Simulation summary

[WC] Pd3Ag2Cu7 (space group P-4m2): theoretical VBM–CBM gap = 0.00 eV